First-principles data

vacancy-compensated layered hexagonal Al0.67Sc0.33N (buckling fixed at zero, 6.25 cation% Be, 2.08% of N sites vacant), stress-free, one quasi-random Al29Sc16Be3N47 cell; HSE06 on r2SCAN+rVV10 geometries (remark: not checked against measurements); valence band top measured from that of the wurtzite phase, using anion alignment 1.14 eV; ΔEc relative to wurtzite (anion-aligned) -0.34 eV
decomposition of adsorbed Al(CH3)F2 to adsorbed AlF2 and adsorbed CH3 on Al/Ni-terminated NiAl(110); harmonic transition-state theory on RPBE//rev-vdW-DF2; log10(k1/s⁻¹), forward step, T = 200 °C 3.3; log10(k1/s⁻¹), forward step, T = 300 °C 5.0; log10(k1/s⁻¹), forward step, T = 400 °C 6.1; log10 of the reverse reaction rate per site in s⁻¹ at unit coverages and 300 °C 11.8; common logarithm of the reaction probability per molecule striking the surface from the gas at 300 °C -4.4